At the DFT-PBEsol level, the band of the O-H stretch of hydrogen-bonded OH bonded to Si (one mode per cell) at the reacting site after the step O-HfI3* + H2S → O-HfI2(SH)* + HI (earlier: HfI4 binds at O-H and loses I as HI) on α-cristobalite SiO2(101) slab bearing 4.9 single silanols (≡Si-OH) per square nanometer of surface (cell area 1.6 nm²) (remark: such values missed their lab check in r2SCAN+rVV10; the product may have lower forms) shows a harmonic wavenumber of 3193 cm-1.